* BiCrS₃ in P-1, triclinic, Sn-on-Bi substitution (Sn_Bi), substituted fraction x = 1/6: r²SCAN (remark: doubtful: it includes the strain energy of another functional's geometry) substitution energy -0.13 eV
* Ru₃Sn₇ in Im-3m, cubic, Os-on-Ru substitution (Os_Ru), substituted fraction x = 1/12: HSE06 (remark: doubtful: it includes the strain energy of another functional's geometry) substitution energy 0.88 eV